First-principles data

We ran r2SCAN+rVV10 on SnMg2Cl6 (P-31m) and found that its formation energy per atom is -1.86 eV per atom.
When Rh5TiCa2Si2 (P4/mbm) is calculated with r²SCAN, the calculated Eg is 0.00 eV.
We ran r2SCAN+rVV10 on ScCuBaTe3 (P21/m) and found that its volume is 30.2 Å^3/atom.
When InRuY2 (P4/mmm) is calculated with r²SCAN, the interband ε2 at 3 eV is 14 and the interband ε2 at 5 eV is 7.5.
When WYO4 (Cmmm) is calculated with r2SCAN+U, the effective electron mass in the a direction is 0.70 m₀ and the electron effective mass along c is 1.3 m₀.
We ran r²SCAN on sulvanite Cu3VS4 (P-43m) and found that its C11 is 101 GPa, its C12 is 19.8 GPa and its C44 is 21.7 GPa.
When Li2CdPb (Fm-3m) is calculated with r²SCAN, the shear modulus G is 14.9 GPa, the Young's modulus is 39.3 GPa, the Poisson's ratio is 0.32, the density is 7.05 g/cc, the incompressibility K is 36.2 GPa and the elastic anisotropy index Aᵁ is 9.8.
We ran r²SCAN on Pd4Ge (P-1) and found that its C24 is 9.7 GPa, its C25 is 5.1 GPa, its C26 is -8.9 GPa, its C34 is -11.9 GPa, its C35 is 13.0 GPa and its C36 is 7.2 GPa.
When NH4Y(C2O4)(SO4)·H2O (P21/c) is calculated with r2SCAN+rVV10, the conduction-band density-of-states effective mass is 4.1 m₀, the conduction band effective density of states Nc at 300 K is 2.1e+20 cm⁻³, the energy offset of the second conduction band from the first is 0.00 eV, the mh* is 17 m₀, the valence band DOS mass is 14 m₀ and the effective density of states at the valence band edge at 300 K is 1.4e+21 cm⁻³.
We ran r2SCAN+rVV10 on VCr3GaTe8 (R3m) and found that its compression modulus is 45 GPa.
We ran r²SCAN on Mn3Pd12Ge (P4/mmm) and found that its main component Vzz of the EFG tensor at Ge is -0.67 ×10²¹ V/m², its ηQ(Ge) is 0.00, its size of the Ge NMR quadrupolar coupling CQ is 3.17 MHz and its highest Ge NQR frequency is 0.529 MHz.
We ran r2SCAN+rVV10 on Cu2YRbSb2 (P-3m1) and found that its main component Vzz of the EFG tensor at Rb is -3.97 ×10²¹ V/m², its ηQ(Rb) is 0.00, its size of the Rb NMR quadrupolar coupling CQ is 12.8 MHz, its highest Rb NQR frequency is 6.40 MHz, its main component Vzz of the EFG tensor at Y is 0.34 ×10²¹ V/m² and its ηQ(Y) is 0.00.
We ran r²SCAN on ordered Ba0.75Sr0.25Au (Im-3m) and found that its compression modulus is 38 GPa.
When Al9Sr4Ba (R-3m) is calculated with r²SCAN, the bulk resistivity times mean free path along the axis where the product is largest is 68.3 ×10⁻¹⁶ Ω m².
We ran r²SCAN on RbSn2As3O12 (R-3c) and found that its formation energy per atom is -1.61 eV per atom.
When VRbBr3 (P63/mmc) is calculated with r2SCAN + SOC, the MAE/V is -0.097 MJ/m³ and the MCA energy is -0.090 meV per magnetic atom.
When PtNiTi2 (Pmmn) is calculated with r²SCAN, the real part of the dielectric function at 633 nm is 3.3 and the imaginary dielectric function ε2(633 nm) is 23.
We ran r²SCAN on C15H12S8 (P21/c) and found that its r²SCAN energy gap without spin-orbit interaction is 1.81 eV.
We ran r²SCAN on MgCuAg2Cl6 (P1) and found that its effective electron mass at 12° to the [1−11] direction is 8.2 m₀.
When 6H-perovskite Ru2YBa3O9 is calculated with r²SCAN, the max. atomic-sphere spin moment ms is 1.36 Bohr magnetons and the E(best non-AM order) − E(best AM order) is -94 meV per magnetic atom.
We ran r2SCAN+rVV10 on MgAlC (R-3m) and found that its volume-specific absorption cross-section σ_abs/V of a small sphere in H₂O (400–700 nm) is 18 μm²/μm³ and its volume-specific absorption cross-section σ_abs/V of a small sphere in H₂O (700–1350 nm) is 11 μm²/μm³.
We ran r2SCAN+rVV10 on CuSeO4·5H2O (P-1) and found that its magnetization is 0.064 T.
We ran r²SCAN on Sn4Zn3AuSr2 (P-4m2) and found that its interband ε2 at 0.5 eV is 76, its interband ε2 at 0.75 eV is 31, its interband ε2 at 1 eV is 19, its interband ε2 at 1.25 eV is 13, its interband ε2 at 1.5 eV is 13 and its interband ε2 at 2 eV is 23.
When MgNiPt4Ga2 (P4/mmm) is calculated with r²SCAN, the number of electrons in occupied 3d states per Ni atom is 8.9, the DOS-weighted average of E − EF over occupied Ni 3d states is -1.34 eV, the number of electrons in occupied 5d states per Pt atom is 9.1, the DOS-weighted average of E − EF over occupied Pt 5d states is -3.78 eV, the number of electrons in occupied 4s states per Ga atom is 1.2 and the DOS-weighted average of E − EF over occupied Ga 4s states is -7.68 eV.